Simulation summary

Formula, Space group, Case, Functional, Result
tetragonal La5GaTe8, I-4, -, r2SCAN, calculated widest gap near the Fermi level 1.221 eV; calculated gap between filled and empty levels 1.221 eV
tetragonal La4Cu4O4SSe3, P4mm, -, HISS, calculated widest gap near the Fermi level 3.287 eV; calculated gap between filled and empty levels 3.287 eV
trigonal Ba3SrNb2O9, P-3m1, "Re substitutional on Nb, 16.7% Re", PBEsol, calculated widest gap near the Fermi level 2.196 eV; calculated gap between filled and empty levels 0.000 eV
trigonal CoPtF6, P-31c, -, HSE06, calculated widest gap near the Fermi level 3.590 eV; calculated gap between filled and empty levels 3.590 eV; largest spin moment on one atom 2.743 μB